DFT results

We ran DFT-PBEsol on Ti(0001)-supported Fe6 cluster (lowest heaped or upright form) (remark: includes a change of the slab's own moment; the program warned about an electronic state; the slab's magnetism may be an artefact; its magnetic state differs between methods) and found that its minimum Fe-Fe interatomic distance in the cluster is 2.33 Å, its d<sub>min</sub> to surface Ti is 2.25 Å, its Σm_Hirshfeld over the cluster atoms (spin only) is 11.9 μ_B and its adhesion energy relative to the free cluster frozen in its supported geometry (positive = bound) is 15.58 eV.
We ran RPBE//rev-vdW-DF2 on CH<sub>3</sub>CH<sub>2</sub>OH(ads) → CH<sub>2</sub>CH<sub>2</sub>OH(ads) + H(ads) on chd-precovered (1.9 nm⁻²) Ru(0001) (1.59 nm² cell, chd: 1,3-cyclohexadiene) (remark: the reactant is unbound in this method, so this means little) and found that its E<sub>TS</sub> − E<sub>IS</sub>, with the adsorbed reactant as initial state is 1.13 eV.